Computed values

a regular Hf atom (as a self-trapping site) near the interface of amorphous HfO2 on amorphous In3GaZn2O8 (2.4 Å into the amorphous HfO2 from interface 1, at a site bonded to 6 O) was studied in HISS (remark: one site in one model; includes a wider rearrangement of the stack; involves a charge at which the stack's own anions bond to each other; not converged with the cell's size; the same calculation in HSE06 missed its lab check), where its transition level above valence band of amorphous In3GaZn2O8 (+2/0) equals 0.91 eV.